## Sr4O2TeSe [Amm2]
GAM results
heat of formation: -1.86 eV per atom

## AlMg2NaSe4 [I-42m]
PET-MAD-S 1.6 (machine-learned potential) results
heat of formation: -1.34 eV per atom